Calculated properties

When hexafluorobutadiene adsorbed on chlorinated monoclinic HfO2(-111), with 2.3 terminal Cl and 6.9 bridging Cl per nm² (undissociated, 0.76 molecules/nm²) is calculated with r2SCAN+rVV10, the shortest nonbonded F···Hf distance between adsorbate F and surface Hf is 3.71 Å.